DFT results

Formula & Symmetry & System & Theory & Remark & Result \\
\hline
isolated Pt adatom on the bare TiC(100) surface & - & - & r2SCAN+rVV10 & - & distance to the nearest C atom (at its lowest site) 1.91 Å; height above the clean surface's outermost atom (at its lowest site) 1.82 Å; Bader charge (at its lowest site) -0.42 e; magnitude of its Hirshfeld spin moment (at its lowest site) 0.00 μB \\
the gas-phase abstraction Sn(N(CH3)2)4 + CH3 → Sn(CH3NCH2)(N(CH3)2)3 + CH4 & - & - & ωB97X-D3(BJ) & - & C-H distance (reacting bond in the first reactant) 1.11 Å; C-H Mayer bond order (reacting bond in the first reactant) 0.95; Hirshfeld charge on the Sn in the first reactant 0.66 e; Hirshfeld charge on the C at the reaction site in the first reactant -0.07 e \\
GaN(0001), with NH2 on three in four of the top Ga atoms and NH3 on the rest & - & etch step *Ga + *NH2 + HF(g) + H2O(g) → *Ga-F + H2O(g) + NH3(g) (HF turning NH2 into NH3, with H2O as the proton's relay), 1.05 nm² cell & transition-state theory on rev-vdW-DF2//r2SCAN+rVV10 & not checked against measurements; the polar slab has an unscreened field & log10 of the rate constant of crossing the barrier in s⁻¹ (from an intermediate, 25 °C) -12.2; log10 of the rate constant of crossing the barrier in s⁻¹ (from an intermediate, 250 °C) -1.2; log10 of the rate constant of crossing the barrier in s⁻¹ (from an intermediate, 600 °C) 4.7 \\
amorphous oxide with a metal composition of In:Ga:Zn = 3:2:1 & - & Ga atom (bonded to 4 O; 3.90 Å from the defect) at interstitial H (charge -1; as H on metal; nearest metals In at 1.8 Å, Ga at 1.9 Å, Ga at 2.3 Å, In at 2.6 Å and Ga at 3.7 Å) & HSE06 on r2SCAN geometries & such values missed their lab check; a learned potential made the glass; usually not the lowest form at this charge; includes a lasting rearrangement of the glass & quadrupole coupling C_Q of ⁷¹Ga 16.3 MHz \\
Dy2O3 & Ia-3 & K on Dy's site, on the 8a site with 6 O neighbours at a mean 2.28 Å & DFT-r2SCAN & - & Bader charge of the K atom (defect charge -2) 0.79 e \\
α-cristobalite SiO₂(101) at 4.9 NH₂/nm² & - & etch step (*O)SiF3 + HF(g) + HF(g) → *OH + HF(g) + SiF4(g) (HF breaking the last Si-O back bond, with a second HF as the proton's relay; once the site has reacted with 2 HF), 1.63 nm² surface cell & r2SCAN+rVV10 & not checked against measurements; a proton is already shared or passed in the adsorbed state; other bonds change too; the surface is metastable, as it has a lower form & co-adsorption energy of both molecules before reaction (negative if bound) -1.71 eV \\
a-In-Ga-O (cation ratio In:Ga = 1:2) & - & O atom (bonded to 3 Ga; 2.79 Å from the defect) at an O vacancy holding one H (charge +1; as H on metal; the missing O was bonded to 3 Ga; nearest metals Ga at 1.7 Å, Ga at 1.9 Å, Ga at 2.2 Å, In at 3.2 Å and Ga at 3.7 Å) & DFT-r2SCAN & not checked against measurements; a learned potential made the glass; includes a lasting rearrangement of the glass; without the cell's charged background, about 0.2 eV higher per unit of positive charge; with the core hole its sign may differ & initial-state O 1s binding-energy shift (relative to its element's mean in the defect-free film) 0.79 eV; initial-state O 1s binding-energy shift (relative to the same atom without the defect) 0.59 eV \\
[Cd(C₂H₇NO)₂(H₂O)₂]²⁺(aq) & - & distorted octahedral, singlet, ligand bound by 2 alcohol OH and 2 amine N, protonated at coordinated alcohol O ×2; ligand, in any protonation state: ethanolamine & B3LYP-D4/C-PCM with no outer waters & - & bond length from Cd to the ligand's amine N 2.273 Å; bond length from Cd to the ligand's alcohol OH 2.472 Å; bond length from Cd to water 2.390 Å \\
bare CoSi2(111), ending in a Si-Co-Si trilayer & - & ordered monolayer of the thiol C4H10S (R-SH → RS* + ½ H2, R = butyl), molecules packed at 5.47 per nm², 2 to a cell & optB88-vdW on rev-vdW-DF2 geometries & not checked against measurements & reaction energy per molecule (from the uncoated surface and the gas, negative if favourable) -1.19 eV \\
vacancy-compensated Ga-doped Pca2₁ ZrO₂, Ga on 6.25% of cation sites and vacancies on 1.56% of O sites & - & film orientation (111), biaxial strain -1%, one Zr₃₀Ga₂O₆₃ SQS, switching path: uniform, polar ↔ spacer layer swap & DFT-PBEsol & not checked against measurements; the polar phase is strongly distorted & switching barrier 21.1 meV per formula unit; energy of the reversed state relative to the start, with the dopants left in place 16.8 meV per formula unit; spontaneous polarization (half the charge switched along c) 39.4 μC/cm² \\
NH₂- and NH-covered beta-phase Si₃N₄(10-10) (4.5 and 4.5 per nm², respectively) & - & surface N atom (bonded to 3 H and Si; donating 2 H bonds to N, donating an H bond to O; level with the adsorbate-free surface's top heavy atom) beside reacted acetylacetone (enol) (split into C5H7O2 (with no bond to the surface) and H (on N)), surface concentration Γ = 0.76 nm⁻² & r2SCAN on r2SCAN+rVV10 geometries & other products may be lower & Bader charge of N (ground state) -1.60 e; Bader charge of N (with the core hole, counting its charge) -1.54 e \\
extra oxygen atom in an interstitial position near the boundary between Al₂O₃ (amorphous) and In₂O₃(001) (bixbyite) & - & 0.0 Å into the amorphous Al2O3 from interface 2, bonded to 2 Al + 1 O at charge +2, bonded to 4 In at charge -2 & HISS & one site in one model; a metastable level in HSE06; the defect moves or rebonds away from this site; its depth differs with its charge; the same calculation in HSE06 missed its lab check & transition level above valence band of bixbyite In2O3 (-1/-2) 2.66 eV \\
pristine (110) surface of rutile TiO₂ & - & ordered monolayer of the carboxylic acid C13H23F3O2 (R-COOH → RCOO* + H*, R = 12,12,12-trifluorododecyl, H* on a surface anion) & optB88-vdW on rev-vdW-DF2 geometries & not checked against measurements; sensitive to the slab's thickness; a small difference, which magnifies errors & reaction energy per added molecule (on going from 2.61 to 3.49 per nm², negative if favourable) -2.8 eV \\
2H-MoS₂ (space group P63/mmc) with Ta replacing 3.12% of the Mo atoms (5.8×10²⁰ cm⁻³) & - & ordered uncharged dopants in a bulk layered crystal, r2SCAN+rVV10-optimized lattice of the undoped material, spin-orbit effects ignored & LAK on r2SCAN+rVV10 geometries & not checked against measurements & number of free holes per dopant 1 \\
amorphous SiO₂/monolayer MoS₂ stack & - & Si atom (bonded to 3 O at 1.65 to 1.66 Å and 1 Si at 2.42 Å; 1.4 Å from the defect's centre; 3.3 Å into the amorphous SiO2 from the interface) at an O vacancy (charge 0; 2.7 Å into the amorphous SiO2 from the interface) in a stack & HSE06 ΔSCF on HSE06+D3(BJ) geometries & atoms' shifts narrowly missed their lab check; one small model of the interface; the frozen core made Si's shifts 12% too large in test molecules & core-level Si 2p binding-energy shift (relative to the mean line inside the amorphous SiO2 without the defect) -0.71 eV \\
cubic Ag (metallic silver) & Fm-3m & complex of a single vacancy and an interstitial C atom (V(Ag)–Cᵢ) & RPBE & not checked against measurements & formation energy relative to that of C's most stable site 0.66 eV \\